First-principles data

Crystal  Space group  Functional  Cohesive energy correction ΔE_coh from diffusion quantum Monte Carlo [eV per atom]
NaC6H3O4N2·2H2O  P-1, #2  diffusion Monte Carlo on cohesion (with LDA's fixed nodes, against r²SCAN)  -0.03
zinc-blende MgTe  -  diffusion Monte Carlo on cohesion (with LDA's fixed nodes, against r²SCAN+rVV10)  -0.10
Al2SiTe  I-42d, #122  diffusion Monte Carlo on cohesion (with LDA's fixed nodes, against r²SCAN)  0.03
KBaBr3  R-3  diffusion Monte Carlo on cohesion (with LDA's fixed nodes, against r²SCAN)  0.05